Relaxed structures from a DFT study of interstitial O near the interface of Al2O3 on As-terminated In0.5Ga0.5As(001)

They can include metastable forms and reference structures, such as a clean host or a free molecule. Learned potentials proposed many of the starting structures, and made any amorphous part.

A periodic cell (Al116As112Ga48H8In48O163), relaxed in HSE06:
495
Lattice="11.849 11.7451 0 -11.849 11.7451 0 -0.5169 -0.4714 31.2563" pbc="T T T"
As 4.149 4.731 0.202
As -10.926 12.477 0.219
As 0.921 12.478 0.215
As -3.908 13.81 0.245
As 7.944 13.809 0.24
As 4.15 16.476 0.199
As -3.735 7.741 0.266
As -3.736 19.484 0.271
As -1.206 4.842 0.392
H 5.249 5.764 0.391
As -1.211 16.581 0.391
H 5.25 17.509 0.39
As 0.661 6.505 0.491
As 0.656 18.245 0.484
As -8.396 9.358 0.634
As 3.451 9.358 0.632
As -2.256 9.694 0.643
As 9.595 9.691 0.644
In -0.053 2.759 1.548
In -6.068 8.725 1.54
In 5.78 8.727 1.541
In -0.055 14.502 1.549
Ga -9.196 11.485 1.605
Ga 2.65 11.486 1.602
Ga 8.521 11.748 1.749
In -6.132 14.698 1.666
In 5.718 14.698 1.658
Ga -3.331 11.749 1.752
Ga 2.619 5.727 1.897
Ga -2.853 5.937 1.861
In -0.159 8.615 1.873
Ga 2.616 17.472 1.89
Ga -2.852 17.677 1.866
In -0.156 20.355 1.872
As -7.739 13.072 3.005
As 4.108 13.076 2.998
As -4.481 4.418 3.098
As -1.772 13.143 3.104
As 10.08 13.144 3.1
As -4.479 16.158 3.11
As 4.177 7.207 3.173
As -4.618 10.178 3.198
As 7.233 10.179 3.197
As 4.176 18.95 3.167
As 1.407 4.118 3.281
As 1.381 10.143 3.289
As 1.406 15.866 3.278
As 1.385 21.883 3.289
As -1.718 7.299 3.502
As -1.715 19.042 3.505
In -6.206 11.674 4.63
In 5.641 11.679 4.622
Ga -3.17 14.581 4.584
Ga 8.678 14.591 4.567
In 5.702 5.73 4.679
Ga 2.787 8.65 4.671
In -0.274 11.625 4.655
In 11.581 11.625 4.651
Ga -9.011 14.477 4.677
Ga 2.836 14.48 4.674
In 5.7 17.473 4.674
Ga 2.792 20.391 4.672
In -0.143 5.65 4.751
Ga -3.215 8.759 4.761
Ga 8.639 8.762 4.761
In -0.139 17.394 4.757
As -1.837 4.247 6.144
As -4.583 7.228 6.149
As -7.734 10.167 6.133
As 4.107 10.178 6.125
As -10.441 13.037 6.117
As 1.402 13.045 6.114
As -4.546 13.109 6.074
As 7.297 13.129 6.055
As 4.16 4.222 6.155
As 1.426 7.19 6.152
As 7.269 7.234 6.152
As -1.826 10.198 6.192
As 10.028 10.202 6.19
As -1.835 15.993 6.153
As 4.156 15.97 6.153
As 1.436 18.932 6.158
In -0.191 2.785 7.571
Ga 2.768 5.715 7.592
Ga -3.194 5.76 7.599
In -6.151 8.705 7.627
In -0.205 8.668 7.598
In 5.697 8.722 7.615
Ga -9.1 11.594 7.632
Ga 2.741 11.602 7.626
Ga -3.198 11.665 7.607
Ga 8.654 11.698 7.575
In -6.101 14.526 7.636
In -0.19 14.53 7.583
In 5.745 14.533 7.633
Ga -3.19 17.513 7.604
Ga 2.774 17.457 7.606
In -0.196 20.415 7.594
As 1.379 4.271 9.047
As 4.1 7.21 9.039
As 7.297 10.236 9.032
As -4.544 4.297 9.091
As -1.824 7.218 9.073
As -10.464 10.128 9.095
As 1.374 10.138 9.089
As -4.539 10.175 9.075
As -7.713 13.062 9.099
As -1.805 13.096 9.062
As 4.118 13.079 9.091
As 10.05 13.099 9.056
As -4.543 16.043 9.09
As 1.376 16.021 9.062
As 4.115 18.937 9.065
As -1.819 18.977 9.073
In -0.213 -0.119 10.534
Ga -3.146 2.83 10.52
Ga 2.75 2.819 10.518
In -0.25 5.709 10.52
In 5.662 5.759 10.529
Ga 2.739 8.639 10.534
Ga 8.675 8.793 10.485
In -0.222 11.625 10.541
Ga -3.148 14.576 10.525
Ga 2.745 14.566 10.537
In -0.258 17.456 10.538
Ga 2.742 20.366 10.548
Ga -3.179 8.711 10.557
In -6.112 11.604 10.593
In 5.727 11.637 10.581
In 5.678 17.488 10.568
As 7.226 7.361 11.875
As 1.364 1.387 11.981
As -1.788 4.223 12.04
As 4.092 4.27 12.025
As -4.571 7.226 12.004
As 1.332 7.173 11.981
As -7.691 10.057 11.99
As 4.136 10.099 11.971
As -1.789 10.166 12.037
As 10.056 10.189 12.028
As -4.485 13.12 12.012
As 1.329 13.156 11.991
As 7.339 13.157 12.01
As 1.33 18.911 12.004
As -1.826 15.991 12.053
As 4.099 16.003 12.055
Ga -3.292 17.607 13.24
Ga -9.091 11.585 13.307
Ga 2.752 11.628 13.303
Ga -3.213 5.715 13.406
Ga 2.636 5.687 13.472
In -0.205 8.658 13.493
Ga -3.105 11.698 13.505
Ga 8.734 11.738 13.48
In -6.11 14.548 13.474
In 5.768 14.594 13.542
Ga 2.639 17.419 13.495
In -0.237 20.394 13.493
In -0.187 2.795 13.586
In -6.128 8.638 13.585
In 5.706 8.694 13.562
In -0.225 14.558 13.618
As -10.461 10.231 14.805
As 1.406 10.252 14.803
As -7.737 12.996 14.782
As 4.115 13.017 14.795
As -4.814 16.442 14.787
As -1.948 18.886 14.833
As -1.892 7.15 14.865
As 3.938 7.197 14.895
As -4.476 10.254 14.9
As 7.368 10.285 14.884
As 3.985 18.869 14.934
As -4.557 4.418 15.05
As -1.731 1.345 15.135
As 1.367 4.25 15.125
As 1.347 15.995 15.146
As -1.677 13.002 15.158
O -3.458 15.938 15.796
Ga -9.044 8.849 16.283
Ga -3.088 8.77 16.316
Ga 8.745 8.782 16.283
Ga 2.817 8.905 16.288
In -6.274 11.528 16.357
In 5.596 11.564 16.371
Ga -9.079 14.288 16.409
Ga 2.755 14.282 16.428
In -0.424 17.504 16.448
Ga -3.16 2.936 16.46
In -0.338 5.791 16.47
In 5.372 5.806 16.558
In -11.951 11.509 16.598
In -0.064 11.475 16.62
In 5.494 17.469 16.564
Ga -2.924 14.481 16.719
As -5.299 7.972 17.515
As 0.725 7.983 17.492
As 6.54 7.987 17.51
As 0.681 19.702 17.459
H 8.415 12.074 17.722
As -7.277 15.296 17.723
H -3.535 11.929 17.814
As -9.736 12.322 17.764
As 2.131 12.314 17.792
As -4.564 13.046 17.815
As 7.311 13.114 17.759
As 4.566 15.263 17.752
As -1.221 9.456 17.921
As -7.197 9.585 17.863
As 4.667 9.617 17.871
As -1.242 21.21 17.887
As -1.854 4.51 18.248
As -1.786 16.216 18.336
H 1.051 7.677 18.939
H 0.993 19.402 18.911
Al 3.026 3.946 19.436
Al 3.039 15.699 19.462
O 9.607 11.516 19.738
O 1.425 4.658 19.755
O -4.955 5.906 19.833
O -2.228 11.513 19.762
O 1.446 16.409 19.792
O -4.951 17.638 19.829
Al -0.153 3.75 19.863
Al -4.924 7.849 19.907
Al 6.927 7.837 19.9
Al -0.115 15.492 19.926
O 0.003 1.963 19.963
Al -3.2 5.718 19.978
O 0.021 13.703 20
Al -3.198 17.44 19.989
Al -10.276 12.794 20.066
Al 1.587 12.785 20.092
O -4.894 9.623 20.187
O 6.954 9.61 20.186
Al -4.375 13.475 20.233
Al 7.473 13.485 20.186
O -7.302 12.091 20.321
O 4.525 12.091 20.33
O -3.065 7.492 20.403
O -3.061 19.221 20.395
Al -1.442 1.058 20.498
O -2.712 2.339 20.522
Al -3.5 10.673 20.526
Al 8.341 10.671 20.506
Al -1.429 12.8 20.523
O -2.705 14.077 20.548
O 3.838 5.156 20.561
Al -6.199 10.822 20.647
Al 5.634 10.813 20.616
O -9.081 14.23 20.629
O 3.85 16.908 20.584
O 2.768 14.238 20.666
O -5.75 14.53 20.723
O 6.107 14.531 20.716
Al -7.343 13.695 20.781
Al 4.514 13.699 20.781
Al 5.491 5.743 20.873
Al -6.352 5.754 20.887
O 7.131 11.907 20.938
Al 2.148 5.833 21.043
O -4.704 11.902 20.997
O -6.38 7.519 21.099
O 5.466 7.508 21.085
Al 2.159 17.582 21.068
O -10.71 11.62 21.271
O 1.142 11.612 21.29
O 2.65 7.513 21.406
O 2.648 19.266 21.416
O -0.687 3.863 21.592
O -3.089 4.962 21.606
O 0.408 6.381 21.599
O -0.669 15.586 21.649
O -3.089 16.698 21.622
O 0.41 18.121 21.618
Al -2.001 8.249 21.667
Al -2.004 19.991 21.657
O -0.299 8.879 21.85
O -0.301 20.626 21.843
O -2.702 9.876 21.888
O 9.145 9.878 21.869
Al -2.5 3.324 22.015
Al -7.694 8.32 22.018
Al 4.157 8.313 22.008
O -7.102 10.037 22.027
O 4.749 10.03 22.015
Al -2.502 15.064 22.041
O -1.34 0.746 22.276
O -1.337 12.491 22.301
O -5.588 5.125 22.411
Al 1.096 7.846 22.383
Al -11.198 10.398 22.359
Al 0.65 10.393 22.375
O -5.596 16.87 22.405
Al 1.09 19.595 22.392
O 2.005 4.761 22.503
O -7.432 14.394 22.508
O 4.433 14.397 22.511
Al -5.665 15.072 22.47
Al 6.196 15.07 22.466
O 2.019 16.514 22.53
Al 0.205 4.983 22.631
O -4.052 14.293 22.655
O 7.811 14.297 22.651
Al 0.219 16.732 22.662
Al 2.728 3.204 22.762
Al 2.736 14.943 22.751
Al -3.909 5.891 22.924
Al -3.916 17.637 22.928
O -2.571 7.169 22.99
O -9.917 9.397 23.032
O 1.938 9.391 23.029
O -2.574 18.915 22.985
Al -2.108 10.854 23.233
Al 9.74 10.853 23.215
Al -0.421 1.847 23.327
O 1.255 2.426 23.307
Al -0.419 13.61 23.336
O 1.261 14.176 23.313
Al -7.049 10.975 23.591
Al 4.804 10.974 23.578
O -1.73 3.001 23.672
O -7.739 7.722 23.722
O 4.113 7.719 23.715
O -1.75 14.738 23.702
O -0.436 10.717 23.829
O -5.949 12.489 23.767
O 5.907 12.489 23.756
O -0.436 22.473 23.813
O -3.373 11.765 24.028
O 8.48 11.769 24.014
Al -4.368 13.224 24.027
Al 7.484 13.229 24.02
O 1.249 7.291 24.082
O -8.302 12.257 24.124
O 3.554 12.256 24.119
O 1.242 19.041 24.092
O -4.756 7.036 24.247
O -4.756 18.789 24.241
O -0.389 5.168 24.319
O -5.729 14.899 24.319
O 6.135 14.895 24.318
O -0.393 16.913 24.34
O -3.517 4.852 24.387
O -5.716 10.001 24.378
O 6.138 10.003 24.369
Al -7.204 13.682 24.446
Al 4.652 13.681 24.44
O -3.526 16.6 24.394
O -2.802 9.434 24.529
O 9.051 9.438 24.515
O 3.232 3.295 24.62
Al -3.041 7.713 24.627
Al -9.265 8.568 24.56
Al 2.589 8.565 24.554
O 3.241 15.036 24.62
Al -3.039 19.463 24.621
Al -6.454 7.179 24.789
Al 5.396 7.181 24.786
O 3.774 9.964 24.847
Al -1.875 4.286 24.899
O -8.08 9.966 24.854
Al -1.884 16.037 24.915
O -0.014 1.391 25
Al -4.137 10.443 24.963
Al 7.717 10.449 24.953
O -0.004 13.14 25.003
Al -5.161 4.639 25.098
Al -5.167 16.381 25.105
Al 1.535 2.381 25.21
Al 1.546 14.127 25.21
O 5.112 5.477 25.264
Al 0.827 6.09 25.319
O 5.114 17.219 25.262
Al 0.826 17.837 25.333
Al -11.971 11.455 25.392
Al -0.117 11.461 25.399
Al -8.821 11.444 25.674
Al 3.035 11.443 25.669
Al 3.603 4.61 25.812
O -3.946 13.413 25.816
O 7.91 13.408 25.81
Al 3.603 16.353 25.809
O 2.48 5.895 25.942
O -10.487 10.736 25.935
O 1.367 10.739 25.936
O 2.483 17.642 25.947
O -2.265 6.978 25.959
Al -6.527 9.84 25.997
Al 5.327 9.841 25.988
O -2.262 18.728 25.952
O 0.995 3.672 26.24
O 1.004 15.418 26.242
O -6.518 8.083 26.32
O 5.333 8.085 26.316
O 2.234 8.431 26.308
O -9.381 13.041 26.283
O 2.476 13.039 26.282
O -6.903 13.719 26.267
O 4.953 13.715 26.262
O 2.232 20.176 26.314
O -1.977 3.449 26.448
O -1.51 11.798 26.488
O 10.339 11.79 26.484
O -1.983 15.199 26.463
Al -2.315 1.664 26.606
O -4.738 10.245 26.598
O 7.118 10.244 26.588
Al -2.32 13.415 26.614
O 6.827 15.846 26.746
Al -5.289 14.083 26.763
Al 6.567 14.084 26.754
O -5.03 15.845 26.752
O 0.307 6.705 26.906
O -7.426 11.107 26.877
O 4.427 11.103 26.873
O 0.306 18.449 26.921
Al -1.25 7.547 27.242
Al -1.257 19.294 27.245
O -0.696 9.248 27.264
Al 1.146 9.55 27.335
O -0.696 20.991 27.267
Al 1.144 21.293 27.339
O 3.514 3.851 27.452
Al 2.155 6.982 27.469
Al -8.345 13.777 27.537
Al 3.512 13.776 27.533
O 3.523 15.595 27.451
Al 2.16 18.727 27.477
Al 1.117 3.652 27.975
Al -1.211 10.822 27.988
Al 10.639 10.822 27.987
Al 1.12 15.395 27.977
Al -6.633 7.613 28.054
Al 5.212 7.614 28.05
O 3.839 6.523 28.247
Al -2.148 3.705 28.304
Al -5.083 4.843 28.345
Al -4.151 10.015 28.258
Al 7.701 10.013 28.251
Al -2.15 15.451 28.319
O 3.843 18.268 28.253
O -2.464 1.93 28.373
O -5.252 6.577 28.43
O 6.593 6.579 28.432
O -3.443 8.463 28.385
O 8.409 8.46 28.379
O -11.371 11.117 28.375
O 0.478 11.118 28.373
O -2.468 13.677 28.382
O -4.944 13.768 28.426
O 6.91 13.768 28.418
Al -5.089 16.59 28.35
O 1.862 2.125 28.616
O 1.79 8.445 28.648
Al -7.088 11.218 28.64
Al 4.762 11.214 28.636
O 1.867 13.869 28.615
O -0.486 4.098 28.677
O 1.69 5.284 28.702
O -2.793 11.114 28.709
O 9.058 11.112 28.708
O -0.483 15.844 28.679
O 1.696 17.028 28.701
O 1.791 20.19 28.654
O -3.377 4.91 28.754
O -1.5 6.753 28.829
O -7.133 9.154 28.782
O 4.714 9.153 28.782
O -3.383 16.657 28.76
O -1.506 18.497 28.83
O -7.388 13.079 28.898
O 4.466 13.076 28.894
Al 3.619 4.888 28.972
O -5.294 11.171 29.008
O 6.558 11.169 29.001
Al 3.625 16.63 28.971
Al -3.402 6.856 29.097
Al -3.406 18.601 29.101
O -8.859 11.038 29.183
O 2.991 11.038 29.179
Al -3.848 12.548 29.203
Al 8.002 12.546 29.197
O -6.42 15.838 29.215
O 5.436 15.836 29.212
Al -0.08 5.727 29.339
Al -10.287 12.197 29.347
Al 1.563 12.198 29.343
Al -0.075 17.477 29.328
Al -8.777 9.277 29.581
Al 3.069 9.277 29.578
Al -6.175 14.096 29.694
Al 5.68 14.094 29.688
H -2.372 9.444 30.467
H 9.477 9.439 30.468

A periodic cell (Al116As112Ga48H8In48O163, charge -1, net moment 1 μB), relaxed in HSE06:
495
Lattice="11.849 11.7451 0 -11.849 11.7451 0 -0.5169 -0.4714 31.2563" pbc="T T T"
As 4.157 4.731 0.185
As -10.934 12.446 0.196
As 0.91 12.483 0.248
As -3.905 13.86 0.173
As 4.161 16.476 0.213
As -3.744 7.733 0.283
As 7.968 13.812 0.261
As -3.725 19.49 0.263
As -1.223 4.805 0.386
H 5.246 5.775 0.383
As -1.224 16.574 0.39
H 5.262 17.502 0.432
As 0.635 6.481 0.461
As 0.648 18.233 0.501
As -8.391 9.348 0.6
As -2.256 9.686 0.646
As 9.601 9.692 0.647
As 3.421 9.344 0.682
In -0.056 2.726 1.537
In -6.077 8.723 1.548
In 5.772 8.716 1.544
Ga -9.197 11.466 1.586
Ga 2.63 11.477 1.639
In -0.074 14.504 1.568
In -6.117 14.688 1.624
Ga -3.337 11.758 1.716
In 5.717 14.671 1.669
Ga 8.523 11.737 1.759
Ga 2.604 5.711 1.87
Ga -2.855 5.903 1.866
In -0.163 8.579 1.875
Ga 2.614 17.457 1.9
Ga -2.857 17.668 1.867
In -0.159 20.346 1.879
As -7.73 13.059 2.98
As 4.109 13.051 3.021
As -4.482 4.382 3.119
As -1.79 13.132 3.108
As 10.087 13.116 3.112
As -4.487 16.142 3.105
As 4.168 7.178 3.168
As -4.61 10.171 3.195
As 7.235 10.156 3.202
As 4.173 18.935 3.176
As 1.407 4.094 3.266
As 1.361 10.113 3.31
As 1.407 15.849 3.293
As 1.39 21.866 3.286
As -1.719 7.264 3.511
As -1.717 19.026 3.508
In 5.641 11.64 4.64
In -6.213 11.656 4.624
Ga 8.679 14.541 4.589
Ga -3.185 14.566 4.589
In 5.692 5.703 4.678
Ga 2.784 8.614 4.679
In -0.296 11.599 4.664
In 11.577 11.588 4.661
Ga -9.011 14.45 4.663
Ga 2.831 14.451 4.69
In 5.692 17.444 4.681
Ga 2.783 20.369 4.679
In -0.141 5.609 4.758
Ga -3.218 8.726 4.769
Ga 8.631 8.73 4.77
In -0.146 17.375 4.765
As -7.743 10.145 6.131
As 4.115 10.127 6.141
As -10.441 13.006 6.114
As 1.4 13.002 6.126
As -4.555 13.086 6.079
As 7.31 13.062 6.085
As -1.829 4.197 6.157
As 4.157 4.187 6.156
As 1.433 7.144 6.166
As -4.583 7.183 6.162
As -1.829 10.161 6.208
As 10.029 10.156 6.202
As 4.164 15.928 6.169
As -1.836 15.965 6.159
As -4.585 18.942 6.159
As 1.433 18.904 6.169
In -0.194 2.725 7.594
Ga -3.199 5.689 7.616
Ga 2.774 5.666 7.615
In -0.201 8.62 7.608
In -6.158 8.678 7.616
In 5.7 8.669 7.646
Ga 2.746 11.549 7.639
Ga -9.116 11.56 7.639
Ga -3.203 11.64 7.611
Ga 8.651 11.608 7.625
In -6.107 14.5 7.647
In -0.191 14.498 7.589
In 5.752 14.474 7.647
Ga 2.776 17.42 7.609
Ga -3.195 17.475 7.616
In -0.204 20.373 7.618
As -4.519 4.195 9.128
As 1.379 4.215 9.063
As 4.12 7.145 9.077
As -1.838 7.17 9.067
As 1.392 10.076 9.106
As 7.313 10.128 9.107
As -4.562 10.159 9.065
As -7.729 13.03 9.096
As 4.147 13.002 9.108
As 10.055 13.019 9.084
As -1.807 13.067 9.07
As -4.546 16.012 9.106
As 1.388 15.979 9.067
As -1.819 18.923 9.098
As 4.132 18.891 9.057
As 1.375 21.834 9.115
Ga 2.744 2.761 10.545
In -0.284 5.635 10.511
Ga -3.208 8.674 10.524
In -0.219 11.576 10.529
Ga 2.772 14.514 10.521
Ga -3.145 14.552 10.542
In 5.699 17.427 10.55
Ga 2.766 20.329 10.535
In 5.681 5.706 10.598
Ga 2.751 8.568 10.568
Ga 8.673 8.657 10.596
In 5.734 11.548 10.635
In 11.611 11.548 10.596
In -6.113 11.606 10.596
Ga 8.699 14.432 10.595
In -0.241 17.415 10.552
As 1.282 7.111 11.965
As -4.562 7.17 11.983
As -7.669 10.027 11.969
As 4.179 9.983 12.036
As -1.856 10.157 11.984
As -10.491 13.071 12.007
As 1.368 13.091 11.958
As -4.535 13.159 12.028
As 4.16 15.917 12.038
As -4.564 18.926 12.049
As 1.387 18.857 11.988
As -1.791 4.133 12.055
As 4.088 4.207 12.057
As 10.049 10.085 12.115
As 7.385 12.96 12.132
As -1.795 15.944 12.073
Ga -9.037 11.561 13.31
Ga 2.763 11.554 13.286
Ga -3.228 5.632 13.393
Ga 2.576 5.606 13.444
In -0.317 8.6 13.407
Ga -3.131 11.726 13.468
Ga -3.21 17.432 13.484
Ga 2.724 17.365 13.453
In -0.138 20.343 13.507
In -0.223 2.691 13.627
In -6.091 8.62 13.551
In -0.168 14.498 13.579
In 5.798 14.481 13.553
In -6.071 14.616 13.601
In 5.75 8.57 13.677
Ga 8.692 11.467 13.725
As 1.208 10.279 14.663
As -1.94 7.09 14.838
As -10.379 10.195 14.81
As 4.18 12.868 14.795
As -7.706 12.977 14.804
As 3.856 7.112 14.854
As -4.473 10.255 14.866
As -1.742 18.79 14.892
As 4.058 18.832 14.891
As 1.33 4.17 15.142
As -4.54 4.325 15.054
As -1.784 13.111 15.109
As 1.48 15.9 15.065
As -4.622 16.236 15.147
As 10.121 12.964 15.215
As 7.456 9.888 15.266
Ga 2.544 8.851 16.08
Ga -3.128 8.737 16.267
Ga -8.933 8.814 16.254
In -0.409 5.707 16.449
In 5.57 11.339 16.432
In -6.198 11.554 16.391
Ga -9.11 14.194 16.438
Ga 2.849 14.218 16.371
In -0.173 17.407 16.444
Ga -3.186 2.822 16.505
Ga -3.155 14.726 16.487
In 5.537 17.434 16.542
In 5.194 5.679 16.593
In -11.858 11.431 16.631
In -0.201 11.501 16.559
Ga -2.734 20.093 16.731
As 0.581 7.937 17.402
As -5.273 7.945 17.509
As 0.926 19.597 17.493
As 2.027 12.308 17.686
As 4.626 15.235 17.712
As -7.144 9.58 17.849
H 8.392 11.969 17.762
H -3.383 12.105 17.753
As -9.685 12.251 17.822
As 7.268 12.99 17.799
As -4.506 13.127 17.788
As -7.33 15.178 17.767
As -1.307 9.445 17.859
As 3.869 9.875 17.858
As 5.215 7.894 18.026
O -3.577 19.097 18.079
As -0.894 21.142 18.053
As -1.738 16.201 18.174
As -1.877 4.471 18.279
H 1.035 7.736 18.831
H 1.37 19.27 18.904
Al 7.188 7.953 19.405
Al 3.088 15.679 19.412
Al 3.042 4.025 19.477
Al -3.107 17.776 19.579
O 9.698 11.516 19.74
O 1.492 16.398 19.735
O 1.429 4.725 19.782
O -4.926 5.907 19.834
O -2.169 11.508 19.751
Al -0.082 15.481 19.825
O -4.905 17.874 19.833
O 0.029 2.019 19.934
Al -0.132 3.808 19.89
Al -4.891 7.864 19.905
O 0.052 13.699 19.919
Al -3.181 5.72 20.003
O 7.027 9.671 19.994
Al 1.606 12.787 20.005
Al -10.266 12.819 20.09
O -4.87 9.647 20.157
Al 7.468 13.44 20.212
Al -4.342 13.541 20.231
O 4.716 12.075 20.266
Al -1.427 1.138 20.425
O -3.046 7.501 20.412
O -7.309 12.121 20.351
O -2.892 19.377 20.438
O -2.737 2.365 20.515
Al 8.428 10.648 20.477
Al -3.475 10.701 20.489
Al -1.391 12.82 20.49
O -2.651 14.09 20.482
O 2.832 14.17 20.497
O 3.896 16.911 20.524
O 3.852 5.25 20.558
Al -6.173 10.861 20.621
Al 5.759 10.803 20.738
O -9.09 14.281 20.66
O 6.134 14.506 20.749
O -5.747 14.556 20.687
Al 5.51 5.977 20.847
Al -7.335 13.743 20.765
Al 4.538 13.664 20.767
Al -6.32 5.76 20.887
O -4.677 11.938 20.937
Al 2.218 17.592 21.012
Al 2.152 5.905 21.069
O -6.331 7.529 21.099
O 7.259 11.872 21.061
O 1.189 11.634 21.23
O 5.37 7.604 21.333
O -10.774 11.663 21.296
O -2.949 16.753 21.307
O 2.714 19.277 21.399
O 2.578 7.582 21.455
O -0.665 3.853 21.635
O -3.074 4.971 21.641
O 0.358 6.423 21.635
O -0.58 15.574 21.567
O 0.492 18.124 21.579
Al -1.991 8.289 21.666
O -0.302 8.95 21.834
Al -2.007 20.043 21.782
O -2.703 9.917 21.874
O 9.175 9.957 21.937
Al -2.44 15.156 21.925
O -0.28 20.609 21.911
Al -2.512 3.321 22.04
Al -7.639 8.349 22.008
O -7.05 10.068 22.015
Al 4.072 8.382 22.124
O 4.75 10.105 22.075
O -1.372 0.909 22.241
Al 0.668 10.458 22.347
O -1.289 12.558 22.279
O -5.512 16.937 22.305
O -5.571 5.121 22.415
Al 1.049 7.901 22.41
Al -11.183 10.387 22.363
Al -5.644 15.155 22.418
Al 1.15 19.593 22.373
O 1.999 4.83 22.523
O -4.014 14.377 22.55
O 4.419 14.383 22.494
O -7.416 14.483 22.491
Al 6.208 15.057 22.49
O 2.096 16.521 22.481
Al 0.29 16.718 22.595
Al -3.802 17.558 22.593
Al 2.737 3.267 22.731
Al 0.196 5.029 22.666
O 7.826 14.26 22.712
Al -3.896 5.93 22.946
Al 2.785 14.99 22.866
O -2.54 7.207 22.995
O -9.871 9.424 23.003
O 1.938 9.46 23.04
Al 9.802 11.161 23.032
O -2.764 18.955 23.016
Al -2.087 10.924 23.192
Al -0.391 1.965 23.302
O 1.276 2.472 23.275
Al -0.434 13.726 23.327
O 1.284 14.23 23.353
Al 4.799 10.997 23.641
Al -7.001 11.06 23.557
O -1.724 14.893 23.645
O -1.735 3.049 23.702
O -7.685 7.756 23.713
O -5.908 12.605 23.706
O 3.98 7.783 23.837
O -0.417 10.786 23.802
O 5.914 12.489 23.79
O -0.481 22.531 23.756
O -3.337 11.86 23.985
Al 7.519 13.132 24.045
Al -4.319 13.342 23.956
O 1.13 7.418 24.132
O 8.504 11.639 24.078
O -8.252 12.316 24.104
O 1.334 19.066 24.073
O -4.73 7.122 24.201
O 3.554 12.308 24.162
O -3.488 16.684 24.171
O 6.1 14.92 24.327
O -5.688 15.042 24.272
O -0.282 16.95 24.266
O -3.524 4.895 24.421
O -0.409 5.215 24.359
O 6.111 9.984 24.417
O -5.673 10.12 24.365
Al -7.168 13.784 24.4
Al -9.209 8.604 24.535
O -2.777 9.521 24.501
Al 4.675 13.696 24.48
O 3.196 3.314 24.602
Al -3.03 7.802 24.608
Al 2.511 8.66 24.605
O 3.285 15.08 24.658
O -4.925 18.571 24.682
Al -6.409 7.214 24.784
O -8.039 10.011 24.816
Al -3.188 19.162 24.758
O 0.003 1.409 24.945
Al -1.884 4.314 24.932
Al 5.202 7.191 24.942
O 8.933 9.094 24.927
O 3.738 10.034 24.9
Al -1.879 16.282 24.899
Al 7.736 10.273 25.007
Al -4.093 10.554 24.951
O -0.054 13.227 25.011
Al -5.187 16.678 24.968
Al -5.148 4.621 25.123
Al 1.556 2.388 25.186
Al 1.521 14.177 25.244
O 4.922 5.472 25.272
Al -11.972 11.478 25.347
O 5.174 17.263 25.293
Al 0.912 17.841 25.288
Al 0.733 6.221 25.364
Al -0.134 11.528 25.373
Al -8.798 11.472 25.633
Al 3.011 11.502 25.712
O -3.912 13.528 25.737
Al 3.466 4.627 25.813
O 7.928 13.405 25.81
Al 3.67 16.385 25.846
O -10.484 10.746 25.872
O 1.336 10.8 25.946
O 2.556 17.673 25.941
O -2.142 18.307 25.893
O 2.369 5.943 25.983
O -2.284 7.082 25.966
Al -6.486 9.9 25.967
Al 5.29 9.897 26.042
O 0.996 3.644 26.242
O -6.891 13.831 26.224
O -6.474 8.139 26.302
O -9.37 13.045 26.267
O 2.457 13.1 26.314
O 4.965 13.714 26.295
O 1.031 15.485 26.265
O 2.292 20.212 26.292
O 5.191 8.161 26.423
O 2.16 8.484 26.351
O -1.961 15.31 26.398
O -1.988 3.458 26.469
O 10.368 11.808 26.472
O -1.526 11.858 26.46
Al -2.281 13.523 26.515
Al -2.302 1.668 26.627
O -4.694 10.296 26.58
O 7.036 10.316 26.637
Al -5.261 14.277 26.622
O -4.993 16.037 26.63
O -7.405 11.152 26.847
Al 6.586 14.063 26.775
O 6.834 15.826 26.768
O 4.371 11.141 26.945
O 0.38 18.462 26.868
O 0.234 6.766 26.992
Al -1.221 19.206 27.15
O -0.693 20.937 27.191
Al -1.329 7.645 27.297
O -0.728 9.326 27.307
Al 1.149 21.29 27.287
Al 1.108 9.616 27.371
O 3.428 3.872 27.466
Al 2.11 7.031 27.514
Al -8.335 13.802 27.503
O 3.566 15.621 27.476
Al 2.2 18.761 27.451
Al 3.523 13.802 27.569
Al 10.633 10.764 27.931
Al 1.131 3.657 27.974
Al -6.608 7.651 28.032
Al -1.219 10.926 27.979
Al 1.124 15.435 28
Al 5.159 7.675 28.137
Al 7.69 10.015 28.248
Al -4.138 10.074 28.25
Al -2.148 15.538 28.232
O 3.874 18.295 28.249
Al -2.15 3.707 28.331
O 3.793 6.574 28.292
O 8.429 8.461 28.314
O -11.374 11.071 28.337
O -2.456 13.756 28.295
O -4.936 13.881 28.299
Al -5.099 16.681 28.265
O -2.456 1.929 28.391
Al -5.073 4.857 28.352
O -5.235 6.597 28.412
O -3.443 8.508 28.396
O 0.47 11.202 28.384
O 6.921 13.749 28.438
O 6.56 6.655 28.469
O 1.843 2.109 28.607
Al -7.078 11.271 28.608
O 1.812 20.208 28.622
O -0.487 4.122 28.664
O 1.67 5.317 28.707
O 1.753 8.511 28.692
O 9.066 11.101 28.679
O -2.795 11.188 28.704
Al 4.753 11.228 28.703
O 1.876 13.918 28.651
O -0.484 15.885 28.677
O -3.393 16.724 28.719
O 1.716 17.054 28.721
O -3.376 4.918 28.769
O -7.108 9.188 28.765
O -1.47 18.513 28.788
O -1.55 6.795 28.862
O 4.678 9.21 28.888
O -7.373 13.123 28.861
O 4.473 13.104 28.937
Al 3.604 4.92 28.967
O -5.288 11.247 28.963
Al 3.641 16.663 28.989
Al -3.426 6.889 29.114
O 6.566 11.163 29.061
Al -3.848 12.651 29.093
O -6.428 15.901 29.132
Al -3.39 18.63 29.089
O -8.845 11.065 29.159
Al 8.014 12.526 29.214
O 5.464 15.857 29.244
Al -0.094 5.769 29.278
O 2.972 11.092 29.262
Al -10.304 12.185 29.308
Al -0.057 17.505 29.343
Al 1.555 12.252 29.385
Al -8.758 9.304 29.547
Al 3.019 9.33 29.644
Al -6.147 14.164 29.593
Al 5.704 14.113 29.709
H -2.37 9.423 30.469
H 9.487 9.45 30.472
